Compound & System & Theory & Remark & ¹⁷O quadrupolar coupling constant C_Q [MHz] \\
\hline
InGaZnO$_{4}$ (amorphous, low density, 5.53 g/cm³) & O atom (bonded to 1 In, 1 Ga and 2 Zn; 3.21 Å from the defect) at an O vacancy holding two H (charge 0; as two H on metals; the missing O was bonded to 4 In; nearest metals In at 2.1 Å, In at 2.3 Å, In at 2.3 Å, In at 2.5 Å and Zn at 3.5 Å) & LAK on r2SCAN geometries & such values missed their lab check; a learned potential made the glass; the structure isn't a minimum in HSE06 & -3.22 \\